Task: estimate the PET-OMAD-S (machine-learned potential) result for an ultrathin sheet of Al5InSe4S2.
Answer: mixing energy relative to isostructural In3Se2S and Al3Se2S sheets 8.180 meV atom⁻¹

Q: What does GGA-PBE give for a sheet of Al3In3Se4S2?
A: The mixing energy relative to isostructural In3Se2S and Al3Se2S sheets is -5.184 meV atom⁻¹.